ordered Cd0.5Mg0.5S0.5Se0.5 [P-4m2] by DFT (PBEsol) -> calculated direct gap Eg,dir 1.639 eV
Al4SbAs3 [P21] by AM05 (remark: doubtful: the gap is so narrow that the bands may be crossed or inverted) -> calculated direct gap Eg,dir 0.128 eV
Mg3Cd3Se5Te [P3m1], -2.4% uniaxial deformation along [0001], cell otherwise fixed by DFT (PBEsol) -> calculated direct gap Eg,dir 0.566 eV
Bi4Se3O4 [Amm2], biaxially strained by -1.2% in the (010) plane by DD-RSH-CAM -> calculated direct gap Eg,dir 1.689 eV